{"formula": "TiAg2In4", "sg": "P4/mmm", "xc": "HISS", "calculated band gap [eV]": 0.00}